DFT results

HSE06 run on Al2Rh(10-10) in No. 189, 12.3 Å slab finished: computed energy gap = 0.00 eV
PBEsol run on Ag2YLaO2 in No. 74 finished: computed energy gap = 0.00 eV
r2SCAN run on AgP3O8 in C2/m finished: computed energy gap = 3.53 eV
HSE06 run on Mo2Zr3 in No. 139 finished: computed energy gap = 0.00 eV
HSE06 run on ZnTlCl3(001) in No. 12, 4.9 Å slab finished: computed energy gap = 5.39 eV
AM05 run on GaNi2Hf(110) in No. 225, 6.4 Å slab finished: computed energy gap = 0.00 eV
HISS+SOC run on Mo4W3Nb2(10-10) in No. 164, 7.7 Å slab finished: computed energy gap = 0.00 eV
HSE06 run on TaN(110) in No. 109, 5.1 Å slab finished: computed energy gap = 0.78 eV [measured: bulk TaN (ε, hexagonal B35): band gap 0 eV (a metal, no gap)]
PBEsol run on Ga2BaO4 in No. 182 finished: computed energy gap = 3.09 eV
PBEsol run on AlV8Ge2(100) in No. 12, 10.8 Å slab finished: computed energy gap = 0.00 eV
HISS run on Ag2SiSeTe2 in Cmc21, (010) surface, 3.7 Å film finished: computed energy gap = 2.63 eV
HSE06 run on SnAgY, (10-10)-cut slab, thickness ~8 Å, Au replacing the outermost Ag atoms finished: computed energy gap = 0.00 eV
vdW-DF-cx run on Ni3Sr2 in No. 164 finished: computed energy gap = 0.00 eV
HSE06 run on Sn2IrEu(001) in No. 63, 11.2 Å slab finished: computed energy gap = 0.00 eV
RS-DDH run on ordered Cs0.5Rb0.5BaAs0.5Sb0.5 in No. 99 finished: computed energy gap = 1.36 eV
HSE06 run on Hf2CN(100) in No. 129, 6.4 Å slab finished: computed energy gap = 0.00 eV
HSE06 run on WMoSi2 in P4mm finished: computed energy gap = 0.00 eV
PBEsol run on K3VO4 in I-42m, (100) surface, 13.9 Å film finished: computed energy gap = 3.05 eV
HSE06 run on Au8Zn2Sn in C2/m, (110) surface, 7.7 Å film finished: computed energy gap = 0.00 eV
HSE06 run on Mn2Sc2CSi2 in No. 139 finished: computed energy gap = 0.00 eV
MS-B86bl run on ordered LiAl0.5Ga0.5Se2 in No. 111 finished: computed energy gap = 1.92 eV
r2SCAN+D3(BJ) run on ZnCd2S2Te(11-20) in No. 156, 4.1 Å slab finished: computed energy gap = 2.63 eV
PBEsol run on ordered Mo0.5W0.5Rh2 in No. 2 finished: computed energy gap = 0.00 eV
HSE06 run on Sc2ZrIn in I4/mmm, (100) surface, 8.8 Å film finished: computed energy gap = 0.00 eV